Calculated properties

| Formula | Space group | Case | Method | Remark | γ_surf [J m⁻²] |
|---|---|---|---|---|---|
| La6Pt2N | P21/c | (100) surface | DFT (r2SCAN) | - | 0.8 |
| (11-23) SrAuAs surface | P6_3/mmc | - | DFT (r2SCAN) | - | 0.8 |
| (110) LiMgIrAl surface | F-43m | - | DFT (r2SCAN) | - | 1.3 |
| (010) Tm3Mg2Al surface | Cmmm | - | DFT (r2SCAN) | - | 1.1 |
| (210) Hf3P surface | P4_2/n | - | DFT (r2SCAN) | - | 2.1 |
| (112) Hf2Pt3 surface | I4/mmm | - | r2SCAN+rVV10 | - | 2.2 |
| (101) Co4OsAl surface | C2/m | - | DFT (r2SCAN) | - | 2.4 |
| (21-31) Sr7CdAl12O24Se2 surface | R3m | - | DFT (r2SCAN) | - | 1.3 |
| (111) Cu3Au-type VIr3 surface | - | - | DFT (PBEsol) | - | 2.9 |
| PrScO3 | Pnma | (100) surface | DFT (r2SCAN) | - | 1.3 |
| (101) Sr2ThO4 surface | Pbam | - | DFT (r2SCAN) | - | 1.0 |
| Sm3GaS6 | Cmc21 | (110) surface | DFT (r2SCAN) | - | 0.6 |
| (01-12) Y3C surface | P-3m1 | - | r2SCAN+D4 | - | 1.0 |
| rock-salt TiN | Fm-3m | (100) surface | r2SCAN+rVV10 | - | 1.8 |
| (103) ThOs2Ge2 surface | I4/mmm | - | DFT (r2SCAN) | - | 1.5 |
| (010) Ag2GeTe2Se surface | Imm2 | - | r2SCAN+rVV10 | - | 0.3 |
| Zr2TaTe6 | C2/m | (20-1) surface | r2SCAN+D4 | - | 0.1 |
| Ag16Cu8RuP7Se32 | P1 | (001) surface | DFT (r2SCAN) | - | 0.2 |
| MnSc2Se4 | Fd-3m | (100) surface | DFT (r2SCAN) | may be polar | 0.7 |
| (110) TiTaN surface | P2/m | - | DFT (r2SCAN) | - | 2.5 |
| (31-1) BiIn3Te3 surface | Cm | - | r2SCAN+rVV10 | - | 0.3 |
| (0001) AcGaN surface | R-3m | - | DFT (r2SCAN) | - | 0.9 |
| (0001) YPtAs surface | P6_3/mmc | - | DFT (r2SCAN) | - | 1.4 |
| Bi2Se | P-3m1 | (0001) surface | r2SCAN+rVV10 | - | 0.2 |